When LuMg(100) (Pm-3m)/LaBO3(101) (Pnma) is calculated with r2SCAN+rVV10 (remark: this method failed a lab check: work of separation), the work of separation is 1.32 J/m². When the ZrSe3(001) (P21/m)/Y6WO12(10-11) (R-3) heterojunction is calculated with r2SCAN+rVV10 with HSE06 band edges, the valence band offset Ev(ZrSe3) − Ev(Y6WO12) is 2.60 eV and the conduction band offset Ec(ZrSe3) − Ec(Y6WO12) is -0.872 eV. We ran DFT-r2SCAN on Tl2ZrO3 (space group Pnma, orthorhombic) (remark: with spin-orbit coupling) and found that its ΔE vs. competing phases is 46 meV/atom. When Ag2BaGeS4(001) (I-42m)/Tl2PtCl6(100) (Fm-3m) is calculated with r2SCAN+rVV10, the work of separation is 0.370 J/m², the shortest interatomic distance across the interface is 3.11 Å and the potential step due to the interface dipole is 0.201 eV. We ran HSE06 + SOC on the GaN–In0.0625Al0.8125Ga0.125N heterointerface, coherently strained to (10−10)-oriented GaN and found that its conduction band offset Ec(In0.0625Al0.8125Ga0.125N) − Ec(GaN) is 0.630 eV, its calculated bandgap of GaN is 3.22 eV and its calculated bandgap of In0.0625Al0.8125Ga0.125N is 4.32 eV. We ran r2SCAN+rVV10 with HSE06 band edges on the CaTe(100) (Fm-3m)/HfO2(001) (P42/nmc) heterojunction and found that its valence band offset Ev(CaTe) − Ev(HfO2) is 3.97 eV and its conduction band offset Ec(CaTe) − Ec(HfO2) is -0.311 eV. When YSi2(10-10) (P6/mmm)/SrHfO3(010) (Pnma) is calculated with r2SCAN+rVV10, the shortest interatomic distance across the interface is 1.78 Å and the potential step due to the interface dipole is 1.36 eV. When LaP(100) (Fm-3m) with a Ti3O(0001) (P-31c) overlayer is calculated with r2SCAN+rVV10 with HSE06 band edges (remark: this method failed a lab check: a barrier's change between two metals on one substrate), the n-SBH is -0.496 eV and the p-SBH is 0.570 eV. We ran r2SCAN+rVV10 on monolayer MoSe2 on Sc(0001) (remark: the sheet didn't stay whole) and found that its Wad (unrelaxed) is 2.35 J/m², its height of the monolayer above the substrate surface is 1.97 Å, its work function Φ of the contact is 3.68 eV and its E_vac(with sheet) − E_vac(without sheet) is 0.671 eV. We ran r2SCAN+rVV10 on Ba2ZnN2(101) (I4/mmm)/InSe(0001) (P-6m2) and found that its work of separation is 0.464 J/m², its shortest interatomic distance across the interface is 3.42 Å and its potential step due to the interface dipole is -2.87 eV. When C(0001) (P63/mmc)/LiC(101) (Immm) is calculated with r2SCAN+rVV10 (remark: this method failed a lab check: work of separation), the work of separation is 0.295 J/m². When KBr(100) (Fm-3m)/Ca4Sb2O(001) (I4/mmm) is calculated with r2SCAN+rVV10, the work of separation is 0.638 J/m², the shortest interatomic distance across the interface is 3.04 Å and the potential step due to the interface dipole is -1.16 eV. When TiRe(100) (Pm-3m)/YInO3(10-10) (P63cm) is calculated with r2SCAN+rVV10, the shortest interatomic distance across the interface is 2.06 Å and the potential step due to the interface dipole is 1.78 eV. We ran r2SCAN+rVV10 with HSE06 band edges on the MgF2(100) (P42/mnm)/XeF2(110) (I4/mmm) heterojunction and found that its valence band offset Ev(MgF2) − Ev(XeF2) is -2.02 eV and its conduction band offset Ec(MgF2) − Ec(XeF2) is 3.73 eV. When the Si(111) (Fd-3m)/CuInS2(101) (I-42d) heterojunction, fit 3 is calculated with r2SCAN+rVV10 with HSE06 band edges, the valence band offset Ev(Si) − Ev(CuInS2) is 0.521 eV and the conduction band offset Ec(Si) − Ec(CuInS2) is 0.449 eV. In experiments on the interface of Si with CuInS2, the valence band offset is 0.08 eV (in size, core-level XPS). We ran r2SCAN+rVV10 on Ti2O3(01-12) (R-3c)/Ta2N(10-10) (P-31m) and found that its work of separation is 3.67 J/m², its shortest interatomic distance across the interface is 2.06 Å and its Φ(Ti2O3) − Φ(Ta2N) is -1.46 eV. When RbI(110) (Fm-3m)/Ca2Ga2O5(010) (Ima2) is calculated with r2SCAN+rVV10, the work of separation is 0.580 J/m², the shortest interatomic distance across the interface is 2.72 Å and the potential step due to the interface dipole is -1.54 eV. When P63/mmc Zr(10-11) on I-42d CuAlS2(101) is calculated with r2SCAN+rVV10 (remark: this method failed a lab check: work of separation), the work of separation is 2.36 J/m². We ran r2SCAN+rVV10 on a Pd(001) coating on NaF(001) (rock salt type) (remark: this method failed a lab check: a work of adhesion's change between two substrates) and found that its work of separation is 0.480 J/m², its metal–substrate work of adhesion Wa (not exceeding 2σ_metal) is 0.480 J/m² and its equilibrium wetting angle θeq is 140 °. When P21/c Ba3As14(010) on R-3m B(11-20) is calculated with r2SCAN+rVV10 with HSE06 band edges, the valence band offset Ev(Ba3As14) − Ev(B) is -0.706 eV and the conduction band offset Ec(Ba3As14) − Ec(B) is -1.00 eV. When Sn(100) (I41/amd)/MoO2(101) (P42/mnm) is calculated with r2SCAN+rVV10, the work of separation is 1.14 J/m² and the shortest interatomic distance across the interface is 2.86 Å. We ran r2SCAN+rVV10 with HSE06 band edges on R-3 MgTiO3(01-12) on P63mc ZnO(11-20) and found that its valence band offset Ev(MgTiO3) − Ev(ZnO) is -0.849 eV and its conduction band offset Ec(MgTiO3) − Ec(ZnO) is 1.90 eV. We ran r2SCAN+rVV10 with HSE06 band edges on CoAsS(010) (Pca21) with a Pt(100) (Fm-3m) overlayer (remark: this method failed a lab check: a barrier's change between two metals on one substrate) and found that its n-SBH is 0.993 eV and its p-SBH is 0.792 eV. When ZrN/ZnSe(110) is calculated with DFT-r2SCAN, the interfacial energy per unit area (γ_int) is 1.05 J/m². We ran DFT-r2SCAN on Sc3Si5/CdS(000-1) and found that its interfacial energy per unit area (γ_int) is -1.32 J/m². We ran r2SCAN+rVV10 on P4/mmm MnIr(112) on Ibam SiS2(010) and found that its shortest interatomic distance across the interface is 2.31 Å and its potential step due to the interface dipole is -1.08 eV. We ran r2SCAN+rVV10 on NiAl(110) (Pm-3m)/RbBr(100) (Fm-3m) (remark: this method failed a lab check: work of separation) and found that its work of separation is 0.290 J/m². When Cu2CdGeTe4(001) (I-42m) with a NdHg(100) (Pm-3m) overlayer is calculated with r2SCAN+rVV10 with HSE06 band edges (remark: this method failed a lab check: a barrier's change between two metals on one substrate; 4f levels left out), the n-SBH is 0.373 eV and the p-SBH is 0.152 eV. When Mo(100) (Im-3m)/Al(100) (Fm-3m) is calculated with r2SCAN+rVV10, the work of separation is 4.59 J/m², the shortest interatomic distance across the interface is 2.63 Å and the Φ(Mo) − Φ(Al) is -0.311 eV. When Si(110) (Fd-3m)/Si3Ge(112) (P-4m2) [diamond structure (110)] is calculated with r2SCAN+rVV10, the work of separation is 3.55 J/m², the shortest interatomic distance across the interface is 2.35 Å and the potential step due to the interface dipole is 0.0610 eV. When the La2O2Se(0001) (P-3m1)/CuInSe2(101) (I-42d) heterojunction is calculated with r2SCAN+rVV10 with HSE06 band edges, the valence band offset Ev(La2O2Se) − Ev(CuInSe2) is -0.363 eV and the conduction band offset Ec(La2O2Se) − Ec(CuInSe2) is 2.16 eV. When the MgS(100) (Fm-3m)/ZnSe(100) (F-43m) heterojunction is calculated with r2SCAN+rVV10 with HSE06 band edges, the valence band offset Ev(MgS) − Ev(ZnSe) is -1.26 eV and the conduction band offset Ec(MgS) − Ec(ZnSe) is 0.233 eV.